Computed values

- bare (110) face of RuAl, C atom (in C2CoNO3; bonded to O and Co, and to 2 Ru and Al of the surface) of reacted Co(CO)3(NO) (split into C2CoNO3 (on Al and Ru) and CO (on Ru)), at a coverage of 1.00/nm²: PBEsol ΔSCF on r2SCAN+rVV10 geometries (remark: its lab check passed, but had no case like this; other products may be lower) binding energy of the C 1s photoemission line (zero at the Fermi level, calibrated using one measured line) 285.48 eV
- adsorbate-free Si(100) with buckled Si-Si dimers in a p(2×2) arrangement, C atom (in CH3; bonded to 3 H, and to Si of the surface) of reacted ZnMe2 (split into CH3Zn (on Si) and CH3 (on Si)), at a coverage of 0.85/nm²: HSE06 ΔSCF on r2SCAN+rVV10 geometries (remark: its lab check passed, but had no case like this; other products may be lower) BE(C 1s) relative to E<sub>vac</sub> of the surface prior to adsorption (single-line experimental calibration) 289.19 eV
- OH-terminated m-HfO<sub>2</sub>(-111) (terminal OH: 2.3 nm⁻², bridging OH: 2.3 nm⁻²), C atom (bonded to 3 H and Si; one of 3 alike) of intact adsorbed SiMe3(OEt), at a coverage of 0.76/nm²: HSE06 ΔSCF on r2SCAN+rVV10 geometries (remark: its lab check passed, but had no case like this) BE(C 1s) relative to E<sub>vac</sub> of the surface prior to adsorption (single-line experimental calibration) 289.28 eV
- Si0.5Ge0.5(100)-(2×1), with one H on each dimer atom, C atom (in C7H7O; bonded to 3 C) of reacted benzaldehyde (turned into C7H7O (with H from the slab, on Si)), coverage 0.82 per nm²: HSE06 ΔSCF on r2SCAN+rVV10 geometries (remark: its lab check passed, but had no case like this; one random arrangement of the alloy; other products may be lower) BE(C 1s) relative to E<sub>vac</sub> of the surface prior to adsorption (single-line experimental calibration) 289.42 eV
- Ru(0001) (clean surface), C atom (bonded to O and Ru, and to 3 Ru of the surface; one of 2 alike) of intact adsorbed RuCpEt(CO)2, at a coverage of 0.99/nm²: PBEsol ΔSCF on r2SCAN+rVV10 geometries (remark: its lab check passed, but had no case like this; at best metastable, as a reacted form is lower) binding energy of the C 1s photoemission line (zero at the Fermi level, calibrated using one measured line) 285.52 eV
- amorphous SiO<sub>2</sub> surface with OH at an areal density of 4.1 nm⁻², C atom (in C2H4O; bonded to 3 H and C) of reacted MeCHO (inserted into a surface Si-O bond), at a coverage of 0.69/nm²: r2SCAN ΔSCF on r2SCAN+rVV10 geometries (remark: its lab check passed, but had no case like this; one small patch, and a learned potential made the glass; the surface is metastable, as it has a lower form; other products may be lower) BE(C 1s) relative to E<sub>vac</sub> of the surface prior to adsorption (single-line experimental calibration) 290.47 eV
- gaseous 3-hexyne, C atom (bonded to 3 H and C; one of 2 alike), free molecule: HSE06 ΔSCF on r2SCAN+rVV10 geometries C 1s ionization potential (IP, relative to vacuum, aligned to one experimental line) 290.61 eV, C 1s XPS peak shift in binding energy, referenced to C with 4 bonded H neighbours in CH<sub>4</sub> vapour -0.23 eV
- Ir(111) (clean surface), C atom (bonded to H and C, and to 2 Ir of the surface; one of 2 alike) of intact adsorbed C2H2, at a coverage of 0.98/nm²: PBEsol ΔSCF on r2SCAN+rVV10 geometries binding energy of the C 1s photoemission line (zero at the Fermi level, calibrated using one measured line) 283.87 eV
- bare Rh(111), C atom (in C2H6N; bonded to 3 H and N; one of 2 alike) of reacted Sn(NMe2)4 (split into C6H18N3Sn (on Rh) and C2H6N (on Rh)), coverage 1.01 per nm²: r2SCAN ΔSCF on r2SCAN+rVV10 geometries (remark: its lab check passed, but had no case like this; other products may be lower) binding energy of the C 1s photoemission line (zero at the Fermi level, calibrated using one measured line) 285.25 eV
- Cu(111) (clean surface), C atom (bonded to 2 O and C) of intact adsorbed tBuCOOH, at a coverage of 1.14/nm²: r2SCAN ΔSCF on r2SCAN+rVV10 geometries (remark: its lab check passed, but had no case like this) binding energy of the C 1s photoemission line (zero at the Fermi level, calibrated using one measured line) 287.57 eV
- bare TiN(100), C atom (bonded to 2 H and 2 C; one of 2 alike) of intact adsorbed 3-hexyne, coverage 0.86 per nm²: r2SCAN ΔSCF on r2SCAN+rVV10 geometries (remark: its lab check passed, but had no case like this; a bond of the surface opens; the hole is probably overscreened in this small cell) binding energy of the C 1s photoemission line (zero at the Fermi level, calibrated using one measured line) 285.68 eV
- Mo(110) (clean surface), C atom (bonded to H, C and S, and to Mo of the surface) of intact adsorbed thiophene, at a coverage of 0.89/nm²: PBEsol ΔSCF on r2SCAN+rVV10 geometries (remark: its lab check passed, but had no case like this; at best metastable, as a reacted form is lower) binding energy of the C 1s photoemission line (zero at the Fermi level, calibrated using one measured line) 284.29 eV